First-principles data

When H_i in a-InGaZnO4 (quench rate 3 K/ps) (average over sites) is calculated with DD-PBE0 (remark: a learned potential made the glass; not checked against measurements; some of its traps are shallow in r2SCAN, and may ionise in a larger cell), the E_c − ε(+/-) is -0.39 eV and the depth of the ε(+1/-1) transition level below the CBM, after any downhill hop at each charge is -0.38 eV.